Simulation summary

Formula  Symmetry  Functional  Remark  Result
B19 MoPt  -  r2SCAN  -  imaginary dielectric function ε2 (interband only) at 0.5 eV 55; imaginary dielectric function ε2 (interband only) at 0.75 eV 49; imaginary dielectric function ε2 (interband only) at 1 eV 43; imaginary dielectric function ε2 (interband only) at 1.25 eV 43; imaginary dielectric function ε2 (interband only) at 1.5 eV 33; imaginary dielectric function ε2 (interband only) at 2 eV 30
CaYB  Cmcm  r2SCAN  -  electric field gradient Vzz at B -0.73 ×10²¹ V/m²; ηQ(B) 0.12; B quadrupolar coupling magnitude 0.720 MHz; highest zero-field quadrupole resonance frequency of the B nuclei 0.361 MHz
AsLa6P2S3  C2/m  r2SCAN+rVV10  -  5d-projected local density of states at the Fermi level per eV per lanthanum atom 0.53; 4f-projected local density of states at the Fermi level per eV per lanthanum atom 0.093; 4s-projected local density of states at the Fermi level per eV per arsenic atom 0.001; 4p-projected local density of states at the Fermi level per eV per arsenic atom 0.078; 3p-projected local density of states at the Fermi level per eV per phosphorus atom 0.063; 3p-projected local density of states at the Fermi level per eV per sulfur atom 0.052
C13H11NO5S  P-1  r2SCAN+rVV10  -  energy above the convex hull 268 meV/atom; cohesive energy of the solid 5.05 eV per atom; mass density 1.59 g cm⁻³
O10Te4Zn2  Pnma  r2SCAN  -  conduction-band density-of-states effective mass 2.5 m_0; effective density of states at the conduction band edge at 300 K 9.9e+19 per cm³; CB1–CB2 separation 0.00 eV; mh* 3.1 m_0; hole density-of-states effective mass 4.6 m_0; 300 K effective density of valence-band states NV 2.5e+20 per cm³
Br3EuSbYb2  P4/mmm  r2SCAN+rVV10  -  mean Bader charge on europium atoms 1.40 e; mean Bader charge on ytterbium atoms 1.46 e; mean Bader charge on antimony atoms -1.85 e; mean Bader charge on bromine atoms -0.83 e
Au2Sr5  C2/c  r2SCAN  elastically unstable  elastic stiffness C44 14.9 GPa; elastic stiffness C55 13.7 GPa; elastic stiffness C66 -0.6 GPa; elastic stiffness C15 -1.5 GPa; elastic stiffness C25 -1.0 GPa; elastic stiffness C35 -1.7 GPa
CrSO4·3H2O  Cc  r2SCAN+U  -  conduction-band density-of-states effective mass 15 m_0; effective density of states at the conduction band edge at 300 K 1.5e+21 per cm³; energy difference from the first conduction band to the next with the same spin 0.00 eV; hole density-of-states effective mass 27 m_0; 300 K effective density of valence-band states NV 3.6e+21 per cm³; energy separation to the next valence band of the same spin 0.00 eV